DFT results

Calculations on RbKTe (space group P4/nmm) with HSE06 yield a volume of 45.0 Å³ per atom.

Calculations on L10 VIr (space group P4/mmm) with HSE06 yield a density of states within about 0.2 eV of the Fermi level of 0.758 states/eV per atom and a mean Fermi velocity of 5.910 10⁵ m/s.

Calculations on full-Heusler TiRu2Ge with MACE-MPA-0 (machine-learned potential) yield a formation energy of -0.70 eV per atom.

With TM, we obtain for Zr2N (space group Pnnm) a formation energy of -1.35 eV per atom.

Calculations on NaCd2InS4 (space group I-42m) with HSE06 yield a calculated band gap of 2.55 eV.

With PBEsol, we obtain for TaNb2Mo3 (space group Cmmm) a density of states within about 0.2 eV of the Fermi level of 0.645 states/eV per atom, a shear modulus (Hill average) of 81.53 GPa, a Young's modulus (Hill average) of 219.3 GPa, a Drude plasma energy (mean over directions) of 7.799 eV, a resistivity times mean free path, ρλ (mean over directions) of 6.946 10⁻¹⁶ Ω m² and a Poisson's ratio (Hill average) of 0.345.

Calculations on Y2PtAu (space group Fm-3m) with LDA yield a formation energy of -1.05 eV per atom.

Calculations on KAgCdSeS (space group P-1) with r2SCAN+D4 (remark: doubtful: it includes the strain energy of another functional's geometry) yield a formation energy of -0.80 eV per atom.

Calculations on Zn3Pb2SiP6 (space group C2) with vdW-DF-C09 (remark: doubtful: it includes the strain energy of another functional's geometry) yield a formation energy of -0.04 eV per atom.

Calculations on MoNi2Si2 (space group P4/mbm) with PET-OMat-S (machine-learned potential) yield a bulk modulus of 205 GPa.

With PET-OMAD-S (machine-learned potential), we obtain for bismuth oxytelluride (space group I4/mmm) a volume of 19.8 Å³ per atom.

With r2SCAN, we obtain for Li2HfZn3 (space group P4/mmm) a lattice constant a of 3.076 Å, a lattice constant c of 9.757 Å, a density of 6.990 g/cm³, a mean distance to the nearest neighbour of 2.675 Å and a mean distance from Zn to its 8 nearest neighbours of 2.719 Å.

Calculations on Nb2MoO8 (space group P1) (+1.6% biaxial strain in the (001) plane) with SevenNet-l3i5 (machine-learned potential) yield a volume of 15.0 Å³ per atom.

With MS2, we obtain for TaCr (space group Pm-3m) a density of states within about 0.2 eV of the Fermi level of 0.957 states/eV per atom and a mean Fermi velocity of 4.950 10⁵ m/s.

With MS-PBEl, we obtain for HfTaNbC3 (space group I4mm) a formation energy of -0.72 eV per atom.

Calculations on CaMgAgY (space group F-43m) with optB88-vdW yield a volume of 25.4 Å³ per atom.